r²SCAN+U predicts that rhombohedral Lu2NiGeO6 (R-3, #148) has a V/N of 11 Å³ per atom.